Computed values

Q: What does DD-r2SCAN give for a vacancy of Sn in rutile SnO2 (P42/mnm) (net spin 2 μB at charge -2 and 1 μB at charge -3) (remark: one charge is never the lowest (negative U))?
A: The (3-/2-) defect level above the top of the valence band is 2.91 eV and the (3-/2-) defect level below the bottom of the conduction band is 1.08 eV.